LDA+U gives CdZnMn4O8 (F222) a calculated band gap of 1.54 eV.
PBE gives GeSi5 (Imm2) (shear strain of +1.2% between the [100] and [001] directions) a calculated smallest direct gap of 1.033 eV.
PET-OMAD-S (machine-learned potential) predicts that cubic perovskite SrZrO3 has a shear modulus (Hill average) of 89.02 GPa, a Young's modulus (Hill average) of 224.6 GPa, an elastic constant C11 of 327.9 GPa, an elastic constant C12 of 71.78 GPa, an elastic constant C44 of 69.55 GPa and a Poisson's ratio (Hill average) of 0.262. When SrZrO3 (Pnma) is measured, the Poisson's ratio is 0.25. When SrZrO3 (perovskite, Pnma) is measured, the Young's modulus is 170 GPa.
revTPSS gives alpha-Ag3VO4 (+3% (001) biaxial strain) a mean electron effective mass of 1.40 m_e.
PBE gives InBP2 (R3m) (-2% biaxial strain in the (0001) plane) a density of states within about 0.2 eV of the Fermi level of 0.127 states/eV per atom.
PBE gives Zr5CoGa3 (P63/mcm) a lattice constant a of 8.396 Å and a lattice constant c of 5.645 Å.
PBE gives Fe3TeO6 (R3) (-0.75% uniaxial strain along [0001]) a volume of 11.3 Å³/atom.
PBEsol gives ordered Al0.4Sc0.6N (Immm) (remark: doubtful) a mean electron effective mass of 0.34 m_e.
PW91 predicts that Ti4VCN4 (R3m) has a volume of 9.5 Å³/atom.
MACE-MPA-0 (machine-learned potential) gives AlIn3PAs3 (Pm) (at 4.5 GPa) a volume of 25.5 Å³/atom.
MACE-MPA-0 (machine-learned potential) predicts that spinel CdGa2O4 (Fd-3m) (+0.5% (001) biaxial strain) has an energy relative to the unstrained cell of 0.230 meV/atom and a mean in-plane stress, positive in tension of 0.619 GPa.
PBE+U gives K3YNi2O6 (Pnnm) a formation energy of -1.79 eV/atom.